{"formula": "NiPdCo2", "sg": "P-6m2", "xc": "DFT-LDA", "magnetic moment [μB/atom]": 1.08}
{"formula": "Al4Mn5Ta", "sg": "P4/mmm", "xc": "r2SCAN meta-GGA", "magnetic moment [μB/atom]": 1.46}
{"formula": "FeCaBa2O6", "sg": "Fm-3m", "case": "(110) face, film thickness 8.7 Å", "xc": "r2SCAN meta-GGA", "magnetic moment [μB/atom]": 0.40}
{"formula": "HfMoO4", "sg": "Cmmm", "xc": "r2SCAN+rVV10", "magnetic moment [μB/atom]": 0.33}
{"formula": "CeSb", "sg": "Fm-3m", "case": "(001) surface, 9.4 Å film", "xc": "PBEsol+SOC", "magnetic moment [μB/atom]": 0.38}
{"formula": "TiCo2Si", "sg": "Fm-3m", "case": "(110) surface, 8.0 Å film", "xc": "vdW-DF2", "magnetic moment [μB/atom]": 0.17}
{"formula": "CrRu3", "sg": "P63/mmc", "case": "(0001) surface, 10.6 Å film", "xc": "r2SCAN+rVV10", "remark": "doubtful", "magnetic moment [μB/atom]": 0.28}
{"formula": "CoRu3", "sg": "P63/mmc", "case": "(10-10) face, film thickness 9.1 Å", "xc": "r2SCAN meta-GGA", "magnetic moment [μB/atom]": 0.58}